Simulation summary

crystal & theory & remark & activation barrier relative to the adsorbed reactant [eV] \\
\hline
dissociation step *RuH(PF3)2 → *RuH(PF3) + *PF3 on the (0001) facet of Ru & rev-vdW-DF2 & this method missed its lab check; a bond is so stretched that an adsorbate may be little more than its pieces; a ligand is bound by another atom than usual & 0.01 \\
dissociation step *CH2OH → *CH2 + *OH on the (111) facet of Ir & RPBE//rev-vdW-DF2 & further bonds break past the saddle & 0.70 \\